| crystal | space group | functional | result |
|---|---|---|---|
| ZrPu3K4Se8 | R-3m | r2SCAN+rVV10 | nearest-neighbour Zr–Se distance 2.76 angstrom; nearest-neighbour Pu–Se distance 2.93 angstrom; nearest-neighbour K–Se distance 3.24 angstrom |
| ZrLi2K2Se4 | C2/m | r2SCAN | nearest-neighbour Li–Se distance 2.47 angstrom; nearest-neighbour Zr–Se distance 2.72 angstrom; nearest-neighbour K–Se distance 3.34 angstrom |
| CrAgLi4Cl8 | Cmmm | r2SCAN+U | nearest-neighbour Cr–Cl distance 2.36 angstrom; nearest-neighbour Li–Cl distance 2.52 angstrom; nearest-neighbour Ag–Cl distance 2.71 angstrom |
| MgBa2B6O12 | R-3 | r2SCAN | nearest-neighbour B–O distance 1.32 angstrom; nearest-neighbour Mg–O distance 2.12 angstrom; nearest-neighbour Ba–O distance 2.75 angstrom |
| Au2Ba3Ge2 | Immm | r2SCAN | Ge–Ge nearest-neighbor distance 2.38 angstrom; nearest-neighbour Au–Ge distance 2.91 angstrom; nearest-neighbour Ba–Au distance 3.38 angstrom; nearest-neighbour Ba–Ge distance 3.41 angstrom |
| Fe2MnI6Br2 | P-3 | r2SCAN+U+rVV10 | nearest-neighbour Fe–Br distance 2.29 angstrom; nearest-neighbour Fe–I distance 2.59 angstrom; nearest-neighbour Mn–I distance 2.89 angstrom |
| AlZn3Zr12 | P4/mmm | r2SCAN | nearest-neighbour Zr–Zn distance 3.06 angstrom; Zr–Zr nearest-neighbor distance 3.06 angstrom; nearest-neighbour Zr–Al distance 3.08 angstrom |
| AgCo(SO4)2 | P-1 | r2SCAN+U | nearest-neighbour S–O distance 1.46 angstrom; nearest-neighbour Co–O distance 1.96 angstrom; nearest-neighbour Ag–O distance 2.74 angstrom |
| ZnCu2Pt9 | P4/mmm | r2SCAN | nearest-neighbour Pt–Cu distance 2.73 angstrom; Pt–Pt nearest-neighbor distance 2.73 angstrom; nearest-neighbour Pt–Zn distance 2.74 angstrom |
| AlZn2Ag2 | C2/c | r2SCAN | nearest-neighbour Ag–Al distance 2.73 angstrom; nearest-neighbour Ag–Zn distance 2.74 angstrom |
| Ba2Ag2Al3 | C2/m | r2SCAN | Al–Al nearest-neighbor distance 2.60 angstrom; nearest-neighbour Ag–Al distance 2.67 angstrom; nearest-neighbour Ba–Ag distance 3.42 angstrom |
| HgZnS4C4N4 | I-4 | r2SCAN | nearest-neighbour C–N distance 1.16 angstrom; nearest-neighbour C–S distance 1.64 angstrom; nearest-neighbour Zn–N distance 1.94 angstrom; nearest-neighbour Hg–S distance 2.59 angstrom |
| In4ScSr3 | P4/mmm | r2SCAN | nearest-neighbour Sc–In distance 3.13 angstrom; nearest-neighbour Sr–In distance 3.48 angstrom |
| V2BaO5 | Pmmn | r2SCAN+U | nearest-neighbour V–O distance 1.65 angstrom; nearest-neighbour Ba–O distance 2.65 angstrom |
| VZr6As2 | P-62m | r2SCAN | nearest-neighbour Zr–V distance 2.64 angstrom; nearest-neighbour Zr–As distance 2.85 angstrom |
| Ni5Co | Cmmm | r2SCAN | nearest-neighbour Co–Ni distance 2.45 angstrom; Ni–Ni nearest-neighbor distance 2.45 angstrom |
| Tl2AgNpS4 | P2/m | r2SCAN | nearest-neighbour Np–S distance 2.55 angstrom; nearest-neighbour Ag–S distance 2.66 angstrom; nearest-neighbour Tl–S distance 3.09 angstrom |
| BiGaO3 | Pnma | r2SCAN | nearest-neighbour Ga–O distance 2.00 angstrom; nearest-neighbour Bi–O distance 2.31 angstrom |
| NdAuGe | P63mc | r2SCAN | nearest-neighbour Au–Ge distance 2.59 angstrom; nearest-neighbour Nd–Ge distance 3.12 angstrom |
| Pd3Ir2 | R-3m | r2SCAN | Ir–Ir nearest-neighbor distance 2.65 angstrom; nearest-neighbour Ir–Pd distance 2.74 angstrom; Pd–Pd nearest-neighbor distance 2.74 angstrom |
| CuRaP2O7 | P-1 | r2SCAN | nearest-neighbour P–O distance 1.49 angstrom; nearest-neighbour Cu–O distance 1.93 angstrom; nearest-neighbour Ra–O distance 2.83 angstrom |
| LaPmO2Br2 | P4mm | r2SCAN+rVV10 | nearest-neighbour Pm–O distance 2.34 angstrom; nearest-neighbour La–O distance 2.38 angstrom; nearest-neighbour Pm–Br distance 3.25 angstrom; nearest-neighbour La–Br distance 3.26 angstrom |
| Tl2HfI4Cl2 | C2/m | r2SCAN+rVV10 | nearest-neighbour Hf–Cl distance 2.41 angstrom; nearest-neighbour Hf–I distance 2.85 angstrom; nearest-neighbour Tl–Cl distance 3.34 angstrom |
| Pu2ScLiO8 | Cmmm | r2SCAN | nearest-neighbour Pu–O distance 1.91 angstrom; nearest-neighbour Sc–O distance 2.05 angstrom; nearest-neighbour Li–O distance 2.10 angstrom |
| In2Ti5Sb | I4/mmm | r2SCAN | nearest-neighbour Ti–Sb distance 2.90 angstrom; Ti–Ti nearest-neighbor distance 2.90 angstrom; In–In nearest-neighbor distance 2.95 angstrom |
| Er3Pt | Pnma | r2SCAN | nearest-neighbour Er–Pt distance 2.76 angstrom |
| CrSbO4 | P21/c | r2SCAN+U | nearest-neighbour Sb–O distance 1.96 angstrom; nearest-neighbour Cr–O distance 1.99 angstrom |
| Ga2ScGe | P4/mmm | r2SCAN | Ga–Ga nearest-neighbor distance 2.83 angstrom; nearest-neighbour Sc–Ge distance 2.83 angstrom |
| Pd4PtIn5 | P4/mmm | r2SCAN | nearest-neighbour Pd–In distance 2.83 angstrom; nearest-neighbour Pt–In distance 2.84 angstrom |
| Ho5FrS8 | C2/m | r2SCAN+rVV10 | nearest-neighbour Ho–S distance 2.63 angstrom; nearest-neighbour Fr–S distance 3.67 angstrom |
| TiNi6Al5 | Immm | r2SCAN | nearest-neighbour Ni–Al distance 2.49 angstrom; nearest-neighbour Ti–Ni distance 2.49 angstrom |
| C11H13Cl2N3O8 | P21 | r2SCAN+rVV10 | nearest-neighbour H–N distance 1.02 angstrom; nearest-neighbour C–H distance 1.08 angstrom; nearest-neighbour C–N distance 1.34 angstrom; C–C nearest-neighbor distance 1.36 angstrom; nearest-neighbour O–Cl distance 1.44 angstrom |